Q: What does hybrid DFT (HSE06) give for the oxygen monovacancy in the near-interface region of HfO<sub>2</sub>/SiO<sub>2</sub> on (001) Si<sub>0.75</sub>Ge<sub>0.25</sub> under Si-matched in-plane strain (1.2 Å into the amorphous SiO2 from interface 1, the upper (001) face of Si0.75Ge0.25 against SiO2, total charge 0, reaction: Si-Si + H2O → Si-OH + H-Si) (remark: one path at one site in one model; may include a change elsewhere in the stack; not checked against measurements)?
A: The forward barrier is 0.57 eV, the reverse barrier is 2.63 eV and the reaction energy (final less initial state) is -2.06 eV.